First-principles data

ordered Sn$_{0.25}$Si$_{0.75}$ (space group No. 59), (010) in-plane biaxial strain of -2.25%, no out-of-plane cell relaxation | r²SCAN | ΔE vs. the undeformed cell 15.03 meV per atom | mean in-plane normal stress in the tension-positive convention -4.783 GPa
WCo$_{3}$Al$_{2}$ (space group No. 123), +0.75% (001) biaxial strain | PET-OMat-S (machine-learned potential) | ΔE vs. the undeformed cell 1.308 meV per atom | mean in-plane normal stress in the tension-positive convention 2.267 GPa
D022 VNi$_{3}$, uniaxial strain ∥ [001]: +1.6%, transverse dimensions constant | MEAM (force field) | ΔE vs. the undeformed cell 3.238 meV per atom | longitudinal stress in uniaxial tension (+) or compression (−) 5.461 GPa
AcZn$_{2}$VN$_{4}$ (space group No. 121), ε_[001] = -2%, uniaxial | r²SCAN+rVV10+SOC | ΔE vs. the undeformed cell 1.557 meV per atom | longitudinal stress in uniaxial tension (+) or compression (−) -1.977 GPa